Simulation summary

NiCoBa2Sb2 (P-6m2) | HSE06 hybrid DFT | mean density of states in a window of roughly ±0.2 eV centred on EF 0.247 states/eV per atom | spin polarization P close to the Fermi level -5.18 % | largest local spin magnetic moment μ_spin 2.161 Bohr magnetons
PbCu2BeTe4 (P1) | SevenNet-0 (machine-learned potential) | polycrystalline transverse sound velocity 1.181 km s⁻¹ | θD from elastic constants 129.8 K
CuLi7 (Cmmm) | DFT (PBEsol) | a 7.705 Å | b lattice parameter 12.55 Å | c 2.906 Å | crystallographic density Dx 1.325 g/cm^3 | average distance from each atom to its closest neighbor 2.715 Å | shortest Li–neighbor distance in the first coordination shell 2.603 Å
Cr7Ga3 (C2/m) | PBEsol+DMFT | largest lasting magnetic moment of any d shell in the paramagnetic regime 2.219 Bohr magnetons | max. d-shell μ_inst 2.938 Bohr magnetons
Al8N7As (Fmm2) | r2SCAN meta-GGA | calculated VBM–CBM gap 1.42 eV
Hf2HgC (Cmcm) | PET-OMAD-S (machine-learned potential) | bulk modulus B 134 GPa
MgSc2GeN4 (I-42m), -1% uniaxial strain along [100] | HSE06 hybrid DFT | calculated direct gap Eg,dir 4.373 eV | strain energy per atom 0.390 meV/atom | axial stress under uniaxial loading (tensile positive) -0.894 GPa
GeSi7 (R-3m), +1.6% biaxial strain parallel to (0001) | GFN1-xTB (tight binding) | volume 23.9 Å3/atom